## AlSiSb in #156
GGA-PBEsol results
remark: doubtful: the gap is so narrow that the bands may be crossed or inverted
calculated E_gap: 0.0 eV

## Ta2Re in #139, on the lattice of Ta2Cr
HSE12 results
calculated E_gap: 0.0 eV

## InSbS2 in P4/mmm
r²SCAN results
calculated E_gap: 0.0 eV

## Cd6MgZnS6Se2 in #42
WC results
calculated E_gap: 1.1 eV

## stannite Cu2ZnGeS4
revPBE0 results
calculated E_gap: 2.4 eV
measured: band gap = 2.25 eV (stannite, 300 K, direct)

## C20H16Br2 in #2
r²SCAN+D4 results
calculated E_gap: 3.3 eV

## TiZnCd2 in P4/mmm, on the lattice of TiZnIn2
HSE results
calculated E_gap: 0.0 eV

## K4CdAs2 in #166
evGW@r²SCAN results
calculated E_gap: 1.9 eV